Relaxed structures from a DFT study of Al on Cd's site at the Te core of the 30° Shockley partial in CdTe (F-43m)

They can include metastable forms and reference structures, such as a clean host or a free molecule. Learned potentials proposed many of the starting structures, and made any amorphous part.

The defect in the dipole's cell (AlCd287Te288, charge +1), relaxed in r2SCAN:
576
Lattice="24.8616 -22.7179 1.0841 23.4425 22.7179 -1.3517 0 0 18.5481" pbc="T T T"
Cd 33.178 11.859 -0.662
Te 30.519 10.881 -0.55
Cd 17.09 11.749 -0.555
Te 17.128 14.612 -0.552
Te 19.817 7.054 -0.49
Te 27.884 7.084 -0.455
Cd 30.539 8.054 -0.526
Te 22.484 10.844 -0.488
Cd 25.159 11.801 -0.489
Te 25.185 14.641 -0.465
Cd 19.82 15.548 -0.473
Cd 27.861 15.613 -0.508
Cd 27.953 4.252 -0.358
Cd 22.492 7.999 -0.447
Te 19.888 18.401 -0.39
Te 27.933 18.446 -0.428
Cd 22.585 19.366 -0.371
Te 30.877 -0.509 -0.129
Cd 25.525 0.466 -0.132
Cd 33.488 0.514 -0.123
Cd 17.464 0.385 -0.013
Te 20.33 -4.255 0.13
Te 28.422 -4.264 0.072
Cd 23 -3.315 0.063
Cd 31.101 -3.349 0.11
Te 36.622 -4.216 0.205
Te 17.762 -8.02 0.347
Cd 36.603 -7.103 0.322
Cd 15.029 -3.221 0.387
Cd 12.412 -7.095 0.636
Cd 39.334 -3.391 0.608
Te 9.739 -8.042 0.738
Te 12.411 -4.294 0.709
Cd 7.176 -3.284 0.834
Te 39.592 -0.511 0.916
Te 47.591 -0.505 0.856
Cd 44.945 0.463 0.917
Te 7.265 -0.452 0.958
Cd 4.622 0.495 1.079
Te 4.883 3.328 1.315
Cd 7.601 4.256 1.316
Cd 39.954 4.372 1.323
Te 7.66 7.106 1.425
Te 39.93 7.176 1.408
Cd 10.38 7.97 1.521
Cd 37.235 0.756 1.581
Te 13.126 3.177 1.584
Te 37.252 3.512 1.643
Cd 34.536 8.123 1.629
Te 34.533 10.935 1.646
Cd 13.073 11.782 1.635
Te 15.767 7.033 1.731
Cd 15.785 4.171 1.78
Te 31.899 7.112 1.789
Cd 18.446 7.976 1.82
Te 18.449 10.832 1.772
Te 26.508 10.864 1.83
Cd 21.131 11.774 1.828
Cd 29.175 11.831 1.774
Te 21.165 14.623 1.846
Te 29.187 14.661 1.806
Te 21.271 3.301 1.939
Cd 31.934 4.29 1.873
Te 23.862 7.078 1.878
Cd 26.53 8.029 1.863
Cd 23.848 15.581 1.857
Te 23.917 18.423 1.939
Cd 26.605 19.397 1.899
Cd 13.568 0.31 1.96
Te 29.308 3.29 1.968
Cd 23.937 4.24 1.971
Te 26.875 -0.493 2.198
Te 34.871 -0.506 2.206
Cd 21.527 0.478 2.183
Cd 29.523 0.465 2.176
Te 18.889 -0.482 2.287
Cd 24.4 -18.449 2.439
Te 24.367 -4.257 2.387
Te 32.493 -4.266 2.443
Cd 27.041 -3.328 2.376
Te 21.715 -19.426 2.516
Te 24.472 -15.613 2.529
Cd 27.158 -14.659 2.495
Te 27.178 -11.816 2.525
Cd 29.864 -10.884 2.532
Te 29.852 -8.035 2.496
Cd 24.456 -7.091 2.49
Cd 32.54 -7.127 2.544
Cd 35.186 -3.377 2.487
Cd 19.015 -3.303 2.474
Cd 19.175 -14.614 2.624
Te 35.251 -11.877 2.608
Cd 21.824 -10.857 2.573
Te 21.78 -8.027 2.553
Te 16.375 -4.283 2.645
Te 19.144 -11.794 2.669
Te 37.951 -8.061 2.654
Cd 16.423 -7.096 2.685
Cd 40.65 -7.163 2.849
Cd 13.772 -10.862 2.853
Te 13.76 -8.047 2.926
Te 40.705 -4.294 2.924
Cd 43.422 -3.376 3.016
Cd 8.412 -7.076 3.065
Cd 11.128 -3.264 3.054
Te 8.456 -4.255 3.153
Te 43.596 -0.525 3.225
Cd 40.986 0.508 3.24
Cd 8.593 0.541 3.264
Te 3.282 -0.478 3.389
Te 11.205 -0.465 3.365
Cd 0.63 0.474 3.446
Te 8.949 3.349 3.648
Te 41.186 3.313 3.625
Cd 38.589 8.109 3.74
Cd 11.713 4.187 3.817
Te 11.705 7.051 3.872
Te 35.902 7.208 3.937
Cd 35.855 4.412 3.976
Cd 14.401 7.96 4.041
Te 14.413 10.831 3.97
Cd 33.179 11.867 3.973
Te 17.218 3.28 4.144
Cd 30.542 8.057 4.11
Te 30.521 10.884 4.087
Cd 17.099 11.764 4.087
Te 17.133 14.625 4.088
Cd 27.857 15.614 4.131
Te 33.285 3.316 4.2
Cd 19.887 4.227 4.245
Te 19.821 7.071 4.152
Te 27.887 7.085 4.184
Cd 22.498 8.007 4.193
Te 22.484 10.85 4.151
Cd 25.16 11.804 4.15
Te 25.182 14.643 4.175
Cd 19.827 15.555 4.167
Te 19.895 18.406 4.248
Te 27.916 18.448 4.217
Te 25.305 3.296 4.302
Cd 27.957 4.254 4.281
Cd 22.594 19.368 4.267
Te 14.937 -0.523 4.454
Te 22.875 -0.483 4.514
Te 30.875 -0.511 4.51
Cd 25.525 0.469 4.506
Cd 33.486 0.511 4.515
Cd 17.544 0.48 4.612
Te 25.715 -19.41 4.749
Cd 28.409 -18.446 4.717
Te 28.411 -4.264 4.708
Cd 31.093 -3.352 4.746
Cd 23.024 -3.312 4.711
Cd 20.429 -18.434 4.841
Te 28.491 -15.603 4.807
Cd 31.187 -14.667 4.826
Cd 25.834 -10.874 4.842
Te 25.805 -8.034 4.811
Cd 28.485 -7.108 4.807
Te 20.363 -4.258 4.794
Te 36.624 -4.215 4.841
Te 20.469 -15.604 4.935
Cd 23.153 -14.651 4.851
Te 23.153 -11.815 4.888
Te 31.216 -11.816 4.851
Cd 33.914 -10.91 4.917
Te 33.919 -8.042 4.869
Cd 20.436 -7.084 4.878
Cd 17.804 -10.862 5.002
Te 17.771 -8.041 4.998
Cd 36.605 -7.102 4.957
Cd 15.057 -3.285 5.006
Te 15.126 -11.796 5.156
Cd 39.335 -3.39 5.243
Cd 12.419 -7.089 5.258
Te 9.742 -8.032 5.372
Te 12.416 -4.278 5.359
Cd 7.15 -3.279 5.484
Te 47.595 -0.503 5.492
Te 39.593 -0.51 5.551
Te 7.264 -0.443 5.596
Cd 44.948 0.463 5.551
Cd 4.615 0.498 5.716
Cd 12.613 0.362 5.821
Te 4.873 3.331 5.951
Cd 7.584 4.268 5.959
Cd 39.956 4.37 5.959
Te 39.932 7.173 6.043
Te 7.653 7.116 6.068
Cd 37.236 0.755 6.218
Te 13.032 3.214 6.158
Cd 10.363 8.004 6.182
Te 37.253 3.51 6.28
Cd 34.535 8.122 6.265
Te 34.532 10.934 6.28
Cd 13.074 11.792 6.278
Cd 15.751 4.097 6.425
Te 15.744 6.984 6.371
Te 31.898 7.111 6.427
Te 18.441 10.815 6.412
Cd 29.174 11.829 6.41
Te 29.185 14.66 6.444
Cd 31.933 4.289 6.511
Te 23.862 7.076 6.516
Cd 18.419 7.954 6.46
Cd 26.53 8.027 6.501
Te 26.507 10.863 6.468
Cd 21.122 11.765 6.468
Te 21.162 14.616 6.486
Cd 23.845 15.578 6.499
Te 21.274 3.295 6.579
Te 29.307 3.289 6.608
Cd 23.938 4.239 6.611
Te 23.917 18.421 6.582
Cd 26.605 19.397 6.552
Te 26.872 -0.495 6.836
Te 34.871 -0.507 6.843
Cd 21.519 0.467 6.817
Cd 29.521 0.463 6.815
Te 18.88 -0.477 6.927
Te 24.368 -4.258 7.043
Cd 27.042 -3.329 7.021
Te 21.716 -19.425 7.148
Cd 24.402 -18.45 7.073
Cd 27.161 -14.66 7.128
Te 29.854 -8.037 7.128
Cd 24.456 -7.092 7.129
Te 32.495 -4.268 7.076
Cd 35.187 -3.378 7.122
Cd 18.99 -3.303 7.098
Te 24.474 -15.613 7.16
Te 27.18 -11.818 7.156
Cd 21.825 -10.858 7.213
Cd 29.867 -10.886 7.167
Te 21.78 -8.028 7.198
Cd 32.542 -7.13 7.179
Cd 19.176 -14.615 7.265
Te 35.246 -11.85 7.253
Te 19.144 -11.794 7.318
Te 37.952 -8.052 7.293
Cd 16.429 -7.082 7.314
Te 16.357 -4.277 7.344
Cd 13.771 -10.864 7.483
Te 13.766 -8.051 7.549
Cd 40.651 -7.158 7.488
Te 40.705 -4.29 7.561
Cd 8.408 -7.076 7.696
Cd 43.422 -3.373 7.651
Cd 11.124 -3.271 7.698
Te 8.45 -4.255 7.794
Te 43.597 -0.522 7.86
Cd 8.561 0.508 7.936
Cd 40.986 0.507 7.877
Te 3.284 -0.478 8.03
Te 11.172 -0.476 8.063
Cd 0.631 0.474 8.085
Te 8.912 3.329 8.288
Te 41.186 3.312 8.263
Cd 11.659 4.174 8.442
Cd 38.593 8.106 8.374
Te 11.694 7.042 8.51
Cd 35.856 4.414 8.612
Te 35.903 7.211 8.574
Te 14.41 10.819 8.607
Cd 33.175 11.857 8.605
Cd 14.395 7.947 8.675
Cd 30.537 8.053 8.748
Te 30.516 10.88 8.724
Cd 17.094 11.756 8.725
Te 17.13 14.618 8.725
Te 17.199 3.238 8.78
Te 33.286 3.317 8.837
Te 19.811 7.054 8.787
Te 27.882 7.081 8.823
Cd 22.487 7.998 8.828
Te 22.482 10.842 8.789
Cd 25.157 11.799 8.788
Te 25.184 14.639 8.814
Cd 19.822 15.551 8.804
Cd 27.859 15.611 8.772
Te 14.915 -0.611 8.927
Te 25.298 3.289 8.944
Cd 19.862 4.207 8.873
Cd 27.951 4.25 8.919
Te 19.888 18.403 8.885
Te 27.93 18.445 8.863
Cd 22.584 19.368 8.904
Te 30.878 -0.513 9.146
Cd 25.517 0.461 9.143
Te 22.864 -0.491 9.153
Cd 33.488 0.512 9.151
Te 28.424 -4.268 9.342
Cd 17.454 0.415 9.257
Te 25.712 -19.409 9.387
Cd 28.405 -18.444 9.358
Te 28.488 -15.602 9.446
Te 25.813 -8.04 9.444
Cd 28.493 -7.112 9.443
Te 20.323 -4.258 9.445
Cd 31.103 -3.353 9.383
Cd 22.993 -3.32 9.356
Cd 20.431 -18.442 9.476
Cd 23.158 -14.658 9.486
Cd 31.182 -14.664 9.472
Te 23.16 -11.823 9.521
Te 31.213 -11.813 9.492
Cd 25.841 -10.88 9.477
Te 33.916 -8.036 9.511
Cd 20.435 -7.084 9.52
Te 36.623 -4.213 9.478
Te 20.475 -15.613 9.569
Cd 33.91 -10.901 9.568
Cd 17.801 -10.849 9.644
Te 17.76 -8.024 9.649
Cd 36.604 -7.099 9.597
Cd 15.045 -3.244 9.733
Te 15.127 -11.798 9.787
Cd 12.412 -7.119 9.872
Cd 39.335 -3.389 9.881
Te 9.735 -8.042 10.004
Te 12.422 -4.31 9.99
Cd 7.171 -3.292 10.144
Te 47.592 -0.504 10.128
Te 39.594 -0.509 10.189
Cd 44.945 0.463 10.189
Te 7.244 -0.455 10.267
Cd 12.807 0.392 10.43
Cd 4.599 0.499 10.367
Te 4.867 3.33 10.594
Cd 7.579 4.265 10.611
Cd 39.955 4.369 10.597
Te 7.651 7.112 10.71
Te 39.931 7.173 10.682
Te 13.034 3.243 10.776
Cd 10.365 7.988 10.832
Cd 37.236 0.755 10.855
Te 37.253 3.51 10.917
Cd 34.533 8.12 10.903
Te 34.528 10.933 10.917
Cd 13.072 11.784 10.915
Te 15.746 6.983 11.008
Te 18.44 10.809 11.049
Cd 29.177 11.832 11.049
Cd 15.753 4.104 11.051
Cd 31.933 4.289 11.148
Te 31.897 7.111 11.063
Cd 18.422 7.949 11.098
Cd 26.522 8.025 11.139
Te 26.508 10.862 11.105
Cd 21.12 11.76 11.105
Te 21.159 14.611 11.122
Te 29.199 14.664 11.083
Cd 23.84 15.573 11.135
Te 21.254 3.282 11.213
Te 29.308 3.289 11.244
Cd 23.921 4.231 11.248
Te 23.854 7.069 11.153
Te 23.907 18.416 11.217
Cd 26.591 19.394 11.183
Cd 29.524 0.464 11.449
Te 26.876 -0.496 11.469
Te 34.872 -0.506 11.481
Cd 21.511 0.459 11.456
Te 18.864 -0.497 11.557
Cd 24.401 -18.45 11.713
Te 24.383 -4.265 11.663
Te 32.496 -4.268 11.717
Cd 27.054 -3.329 11.65
Te 21.716 -19.426 11.787
Te 24.474 -15.614 11.801
Cd 27.161 -14.661 11.77
Te 27.18 -11.819 11.797
Cd 21.833 -10.871 11.846
Cd 29.867 -10.887 11.811
Te 21.794 -8.041 11.823
Te 29.855 -8.038 11.769
Cd 24.468 -7.099 11.763
Cd 32.543 -7.13 11.824
Cd 35.188 -3.377 11.761
Cd 19.005 -3.303 11.783
Cd 19.179 -14.629 11.895
Te 35.246 -11.863 11.894
Te 19.152 -11.809 11.943
Te 37.95 -8.059 11.931
Cd 16.423 -7.157 11.996
Cd 13.772 -10.894 12.119
Cd 40.648 -7.162 12.125
Te 16.317 -4.311 12.098
Te 13.755 -8.075 12.174
Te 40.703 -4.294 12.199
Cd 8.425 -7.073 12.334
Cd 43.419 -3.374 12.289
Cd 11.179 -3.246 12.31
Te 8.507 -4.25 12.447
Te 43.597 -0.524 12.498
Cd 40.986 0.507 12.515
Te 11.237 -0.451 12.614
Cd 8.6 0.506 12.573
Te 3.267 -0.481 12.673
Cd 0.618 0.476 12.725
Te 8.928 3.325 12.928
Te 41.186 3.312 12.901
Cd 38.591 8.103 13.015
Cd 11.684 4.146 13.108
Cd 35.856 4.413 13.25
Te 11.7 7.017 13.156
Te 35.902 7.209 13.211
Te 14.408 10.812 13.245
Cd 33.193 11.886 13.246
Cd 14.394 7.938 13.315
Te 17.159 3.162 13.415
Te 19.794 7.016 13.424
Cd 30.545 8.066 13.384
Te 22.473 10.826 13.424
Te 30.534 10.895 13.36
Cd 17.092 11.752 13.361
Cd 25.148 11.789 13.424
Te 17.128 14.614 13.362
Te 25.178 14.631 13.448
Cd 19.82 15.549 13.441
Cd 27.853 15.603 13.406
Te 33.286 3.317 13.474
Cd 19.824 4.16 13.511
Te 27.89 7.089 13.457
Cd 22.468 7.977 13.465
Te 19.887 18.401 13.522
Te 27.915 18.438 13.49
Cd 22.583 19.367 13.542
Te 25.303 3.295 13.575
Cd 27.956 4.257 13.553
Te 14.933 -0.862 13.749
Te 22.876 -0.488 13.783
Te 30.877 -0.511 13.783
Cd 25.527 0.468 13.775
Cd 33.488 0.512 13.789
Cd 17.467 0.344 13.9
Te 25.711 -19.409 14.028
Cd 28.406 -18.445 14.004
Te 28.421 -4.265 13.981
Cd 31.101 -3.35 14.02
Cd 23.044 -3.313 13.98
Cd 20.43 -18.441 14.115
Te 28.489 -15.602 14.087
Cd 23.156 -14.658 14.126
Cd 31.186 -14.671 14.118
Te 31.215 -11.82 14.133
Cd 25.84 -10.879 14.116
Te 25.813 -8.039 14.085
Cd 28.492 -7.109 14.081
Te 20.385 -4.282 14.061
Te 36.622 -4.217 14.116
Te 20.472 -15.612 14.209
Te 23.159 -11.823 14.163
Cd 33.915 -10.918 14.214
Te 33.918 -8.049 14.151
Cd 20.463 -7.11 14.151
Cd 36.602 -7.103 14.234
Cd 17.814 -10.901 14.279
Te 17.799 -8.077 14.284
Al 15.08 -3.377 14.305
Te 15.125 -11.8 14.432
Cd 12.466 -7.121 14.515
Cd 39.333 -3.391 14.518
Te 9.773 -8.007 14.644
Te 12.579 -4.269 14.6
Cd 7.148 -3.295 14.759
Te 39.593 -0.511 14.826
Te 47.589 -0.506 14.77
Cd 44.942 0.462 14.829
Te 7.244 -0.464 14.875
Cd 4.605 0.502 14.995
Cd 12.684 0.262 15.101
Te 4.881 3.331 15.232
Cd 39.955 4.37 15.235
Cd 7.603 4.249 15.264
Te 39.931 7.173 15.321
Te 13.07 3.132 15.398
Te 7.661 7.099 15.351
Cd 37.236 0.755 15.492
Cd 10.384 7.951 15.494
Cd 34.536 8.127 15.538
Te 37.253 3.511 15.555
Te 15.745 6.961 15.641
Te 34.534 10.94 15.555
Cd 13.068 11.781 15.55
Cd 15.768 4.078 15.71
Te 31.899 7.115 15.699
Cd 18.416 7.941 15.731
Te 18.438 10.803 15.682
Te 26.508 10.862 15.739
Cd 21.118 11.758 15.74
Cd 29.176 11.828 15.683
Te 29.194 14.659 15.715
Te 21.263 3.294 15.845
Cd 31.934 4.293 15.784
Te 23.858 7.074 15.786
Cd 26.527 8.026 15.773
Te 21.159 14.609 15.757
Cd 23.841 15.573 15.77
Cd 26.596 19.394 15.82
Te 29.308 3.292 15.879
Cd 23.93 4.238 15.879
Te 23.91 18.416 15.853
Te 26.875 -0.492 16.107
Te 34.872 -0.507 16.118
Cd 21.539 0.474 16.091
Cd 29.523 0.467 16.086
Te 18.897 -0.477 16.204
Te 24.383 -4.26 16.31
Cd 19.018 -3.287 16.337
Cd 27.054 -3.325 16.292
Te 21.714 -19.426 16.426
Cd 24.399 -18.45 16.352
Te 24.471 -15.613 16.439
Cd 27.158 -14.66 16.408
Te 27.178 -11.818 16.435
Cd 29.864 -10.885 16.446
Te 29.853 -8.036 16.406
Cd 24.469 -7.095 16.403
Te 32.495 -4.266 16.353
Cd 35.187 -3.378 16.398
Cd 19.18 -14.631 16.541
Te 35.25 -11.892 16.537
Cd 21.833 -10.869 16.487
Te 21.796 -8.038 16.475
Cd 32.541 -7.128 16.456
Te 16.333 -4.27 16.473
Te 19.155 -11.811 16.596
Te 37.948 -8.063 16.567
Cd 16.416 -7.122 16.565
Cd 13.775 -10.868 16.762
Te 13.757 -8.048 16.842
Cd 40.646 -7.164 16.761
Te 40.701 -4.296 16.836
Cd 43.418 -3.375 16.926
Cd 8.419 -7.083 16.977
Te 8.49 -4.265 17.043
Cd 11.145 -3.213 16.957
Te 43.594 -0.524 17.137
Cd 8.664 0.431 17.165
Cd 40.984 0.506 17.153
Te 3.278 -0.481 17.305
Te 11.267 -0.48 17.366
Cd 0.627 0.475 17.361
Te 41.185 3.311 17.538
Te 8.946 3.277 17.567
Cd 11.724 4.004 17.746
Cd 38.591 8.114 17.651
Te 11.72 6.924 17.796
Te 35.903 7.214 17.847
Cd 35.856 4.417 17.886
Cd 14.383 7.931 17.94
Te 14.406 10.806 17.876
Te 17.209 3.228 18.065
Te 33.286 3.319 18.11
Cd 19.864 4.206 18.149
Te 14.884 -0.553 18.233
Te 25.3 3.293 18.21
Te 22.874 -0.485 18.427
Cd 28.408 -18.447 18.636
Te 25.713 -19.409 18.663
Te 28.487 -15.603 18.722
Cd 31.182 -14.667 18.744
Te 25.812 -8.037 18.726
Cd 28.491 -7.108 18.719
Cd 20.43 -18.443 18.754
Cd 23.156 -14.656 18.765
Te 23.158 -11.821 18.804
Te 31.213 -11.816 18.766
Cd 25.838 -10.877 18.755
Cd 33.912 -10.908 18.836
Te 33.917 -8.042 18.784
Cd 20.437 -7.081 18.784
Te 20.474 -15.614 18.851
Cd 17.801 -10.846 18.907
Te 15.126 -11.789 19.069
